dimerized (100) face of Si0.5Ge0.5 (2×1 reconstruction, every dimer atom singly H-terminated), reaction Si-H* + MoF6 → Si-MoF5* + HF, slab cell with a surface area of 1.22 nm² by optB88-vdW//r2SCAN+rVV10 (remark: r2SCAN+rVV10 missed its lab check on barriers; a higher saddle may lie on the way; a structure isn't fully relaxed; an electron probably moves on adsorption; one random arrangement of the alloy) -> E_a from the adsorbed state 1.31 eV
bare Mo(110), reaction [C4H9S]* + Ta(NtBu)(NMe2)3 → NMe2* + [C4H9S]Ta(NtBu)(NMe2)2 (Ta(NtBu)(NMe2)3 = (tert-butylimido)tris(dimethylamido)tantalum) at a full inhibitor layer of butanethiol (bound by BuSH → C4H9S* + ½ H2; 5.9 per nm²), 1.54 nm² cell, gas at 10 Pa by transition-state theory on r2SCAN+rVV10 (remark: not checked against measurements; a surface atom is drawn up, over an unknown barrier; an inhibitor lifts off the surface, over an unknown barrier; from a constrained structure, not a true saddle; with estimated vibrations) -> log10 of the frequency factor for reaction of the adsorbed molecule in s⁻¹ at 250 °C 9.7, log10 k_fwd (k_fwd in s⁻¹, adsorbed reactant) at 250 °C -73.1
HfO2(-111) (monoclinic, hydroxylated, terminal OH 2.3/nm², bridging OH 2.3/nm²), MoCl5 adsorbed, supercell area 1.31 nm², p_gas = 10 Pa by transition-state theory on ωB97M-V//r2SCAN+rVV10 (remark: not checked against measurements; includes a rearrangement of the surface) -> log₁₀ of the equilibrium fractional surface coverage of the undissociated molecule at 250 °C, reactions excluded 0.0
clean TiN(100) surface, reaction Ru(EtCp)2 → C14H17Ru* + H* (by C-H scission, on the surface's metal atoms; Ru(EtCp)2 = bis(ethylcyclopentadienyl)ruthenium) at a full inhibitor layer of 2,2,6,6-tetramethyl-3,5-heptanedione (enol) (bound by Hthd → C11H19O2* + ½ H2; 1.7 per nm²), less one molecule per cell,, supercell area 1.78 nm², p_gas = 10 Pa by transition-state theory on r2SCAN+rVV10 (remark: not checked against measurements; a higher saddle may lie on the way; assumes that the H is carried off; no saddle was found; other bonds change too; the products lie above the transition state; with estimated vibrations) -> log10 of the net rate per site in s⁻¹ at 150 °C, ignoring competing reactions 1.9, log10 of the net rate per site in s⁻¹ at 250 °C, ignoring competing reactions 2.3, log10 of the net rate per site in s⁻¹ at 350 °C, ignoring competing reactions 1.9
SiOCH model surface of methylated a-SiO2 (2.8 Si-CH3/nm², 1.4 OH/nm²), reaction O-H* + Ir(MeCp)(chd) → O-Ir(chd)* + MeCpH (Ir(MeCp)(chd) = (1,3-cyclohexadiene)(methylcyclopentadienyl)iridium), supercell area 1.45 nm², p_gas = 10 Pa by transition-state theory on optB88-vdW//r2SCAN+rVV10 (remark: r2SCAN+rVV10 missed its lab check on sticking probabilities; one patch of a glass that a learned potential made; the slab may have a lower form) -> log10 of the net rate per site in s⁻¹ at 150 °C, ignoring competing reactions -8.1, log10 of the net rate per site in s⁻¹ at 250 °C, ignoring competing reactions -5.9, log10 of the net rate per site in s⁻¹ at 350 °C, ignoring competing reactions -4.6, log10 of the net rate per site in s⁻¹ at 450 °C, ignoring competing reactions -3.9
bare (111) face of copper, reaction Hf(OiPr)4 → C12H27HfO4* + H* (by C-H scission; Hf(OiPr)4 = tetraisopropoxohafnium) at a full inhibitor layer of acetic acid (bound by AcOH → C2H3O2* + ½ H2; 6.7 per nm²), slab cell with a surface area of 1.48 nm² by r2SCAN+rVV10 (remark: not checked against measurements; the inhibitors move aside, over an unknown barrier) -> apparent activation energy relative to the separated reactants 1.93 eV, E_a from the adsorbed state 2.75 eV, E_TS(inhibited) − E_TS(uninhibited), each at its best site 2.95 eV
(110)-oriented W with a (2×1) superstructure of O in threefold hollows (one O per two surface W atoms), bis(cyclopentadienyl)ruthenium adsorbed, slab cell with a surface area of 1.13 nm² by r2SCAN+rVV10 -> nearest-neighbour distance from the molecule's C to surface W 3.30 Å, net Bader charge of the adsorbed molecule 0.08 e
amorphous Si3N4 surface with 4.3 NH2 nm⁻² and 4.3 NH nm⁻², reaction Mo(CO)6 → Mo(CO)5* + CO at a full inhibitor layer of octylphosphonic acid (bound by OctPO3H2 + NH2* → PC8H18O3* + NH3; 4.3 per nm²), slab cell with a surface area of 1.16 nm² by optB88-vdW//r2SCAN+rVV10 (remark: not checked against measurements; from a constrained structure, not a true saddle; its edge-sharing tetrahedra may be unusually reactive; one patch of a glass that a learned potential made; other bonds change too; the slab has a lower form) -> apparent activation energy relative to the separated reactants 8.27 eV, E_a from the adsorbed state 8.90 eV, E_TS(inhibited) − E_TS(uninhibited), each at its best site 7.84 eV
bare WC(0001) with W termination, reaction Ru(tmm)(CO)3 → C7H5O3Ru* + H* (by C-H scission; Ru(tmm)(CO)3 = tricarbonyl(trimethylenemethane)ruthenium), slab cell with a surface area of 0.88 nm² by RPBE//r2SCAN+rVV10 (remark: r2SCAN+rVV10 missed its lab check on barriers; the adsorbed molecule has a nearly broken bond) -> E_a from the adsorbed state 0.64 eV
bare Ru(0001), reaction C6H18NSi2* + H2 → SiMe3(NHSiMe3) + H* at a full inhibitor layer of hexamethyldisilazane (bound by SiMe3(NHSiMe3) → Si2C6H18N* + ½ H2; 1.9 per nm²), 1.57 nm² cell, gas at 10 Pa by transition-state theory on rev-vdW-DF2//r2SCAN+rVV10 (remark: r2SCAN+rVV10 missed its lab check on layers' densities and losses) -> E_A (Arrhenius) for volatile product desorption at 250 °C 0.84 eV, log10 of the first-order rate constant for desorption of the gaseous product in s⁻¹ at 250 °C 9.4
hexagonal-phase La2O3(0001) hydroxylated to 10.0 OH groups/nm², tricarbonyl(trimethylenemethane)ruthenium adsorbed on a full inhibitor layer of butanethiol (bound by BuSH + OH* → C4H9S* + H2O; 5.8 per nm²), less one molecule per cell,, slab cell with a surface area of 1.20 nm² by ωB97M-V//r2SCAN+rVV10 (remark: not checked against measurements; the slab has a lower form; the surface has many forms, and lower ones may exist) -> molecular E_ads, negative for exothermic adsorption -0.69 eV
Si(100)-(2×1), with one H on each dimer atom, carrying the product of Ru(PhEt)(Et-chd) → Ru(PhEt)* + Et-chd, reaction RuH(PhEt)* + H2 → RuH(H2)* + PhEt, supercell area 1.18 nm², p_gas = 10 Pa by transition-state theory on ωB97M-V//r2SCAN+rVV10 (remark: not checked against measurements; a lower path may exist; the precursor's own reaction is doubtful; the products lie above the transition state) -> k_B T² d ln k/dT for the reaction from the adsorbed state at 250 °C 1.59 eV, log10 k_fwd (k_fwd in s⁻¹, adsorbed reactant) at 250 °C -3.2, decadic logarithm of the reaction probability per incident molecule at 250 °C -16.5